* monoclinic Pd2AgAu (P2/m): EAM (force field) (remark: without LO-TO splitting) top optical phonon 197 cm⁻¹
* trigonal SrAg2Se2 (P-3m1): r2SCAN+D4 (remark: without LO-TO splitting) top optical phonon 168 cm⁻¹
* rhombohedral Ir4P4Te3S (R3), +3% equibiaxial strain in (0001), other strain components zero: HISS (remark: without LO-TO splitting) top optical phonon 408 cm⁻¹
* YGe3 (Pm-3m): hybrid DFT (HSE06) (remark: without LO-TO splitting) top optical phonon 199 cm⁻¹
* tetragonal LaHg3Al (I4mm), -1% biaxial strain parallel to (001): DFT (r2SCAN) (remark: without LO-TO splitting) top optical phonon 298 cm⁻¹
* tetragonal BaSrTe2 (P4/mmm): DFT-PBEsol (remark: without LO-TO splitting) top optical phonon 120 cm⁻¹
* hexagonal PF5 (P63/mmc), at a pressure of 1 GPa: vdW-DF2 (remark: without LO-TO splitting) top optical phonon 896 cm⁻¹
* orthorhombic MgZnTe2 (Pmc21): DFT-PBEsol (remark: without LO-TO splitting) top optical phonon 258 cm⁻¹